Simulation summary

Mo thermal ALD on Mo(110) with MoO₂F₂ as the precursor and B₂H₆ as the co-reactant, doses: 10 Pa for 2 s then 100 Pa for 10 s, with 5 s purges / a mean-field microkinetic model on r²SCAN+rVV10//rev-vdW-DF2 (worse than guessing on published processes) (remark: this model missed its lab check; saturation is unsure, as dense layers rebuild the surface; no growth of Mo, with solid B6O favoured; that may be false, as this functional puts deposition too far uphill) / net areal density of Mo atoms added per cycle at 100 °C 0.00 atoms/nm² / net areal density of Mo atoms added per cycle at 200 °C 0.00 atoms/nm²